Simulation summary

With HSE06+D3, we obtain for CTe2 (Pbcn) (+1.2% biaxial strain in the (001) plane) a cell length a of 6.698 Å, a unit-cell parameter b of 8.688 Å, a lattice constant c of 8.095 Å, a density of 3.768 g/cm3, an average nearest-neighbor distance of 1.895 Å and a shortest bond length from Te to its first coordination sphere of 1.895 Å.